Simulation summary

Formula	Space group	Theory	Remark	ΔE vs. I-4 order [meV per atom]
zinc gallium telluride (ZnGa2Te4)	Fmm2	r2SCAN+D3(BJ)	doubtful: it includes the strain energy of another functional's geometry	7.566
zinc gallium selenide (ZnGa2Se4)	Ama2	PBE+D3(BJ)	-	18.43